According to r²SCAN on HSE06 geometries, the boron–gallium complex (B$_\text{Ga}$–Ga$_\text{i}$) in GaN (gallium mononitride) (charge 0, spin 1/2, about Cs symmetry, nucleus: Ga with 3 N at 1.93 to 1.95 Å and 1 B at 2.02 Å, 2.74 Å from the atom with the most spin) (remark: the isotropic part lacks core polarization; in a test radical the isotropic part was over 25% off the all-electron value) has an isotropic ⁶⁹Ga hyperfine coupling a of 905 MHz and an axial ⁶⁹Ga hyperfine coupling b (A∥ = a + 2b) of 61.2 MHz.